Simulation summary

Crystal & Symmetry & Functional & Remark & Energy of mixing from Cu2O and Cu2Se in the Pn-3m structure [meV/atom] \\
\hline
cubic Cu$_8$SeO$_3$ & F$\bar{4}$3m & DFT-PBEsol & doubtful: the cell and its end members may not have kept one structure & 100.4 \\
cubic Cu$_8$Se$_3$O & F$\bar{4}$3m & r2SCAN+D4 & doubtful: the cell and its end members may not have kept one structure & 91.51 \\